Computed values

At the r2SCAN+rVV10 level, K(Al) in B3 aluminium antimonide shows a distance from the K atom to its nearest neighbour, Sb (charge 0) of 3.12 Å, a displacement of the K atom from the lattice site (charge 0) of 1.48 Å, a distance from the K atom to its nearest neighbour, Sb (charge -1) of 3.00 Å, a displacement of the K atom from the lattice site (charge -1) of 1.35 Å, a distance from the K atom to its nearest neighbour, Sb (charge -2) of 3.00 Å and a displacement of the K atom from the lattice site (charge -2) of 1.25 Å.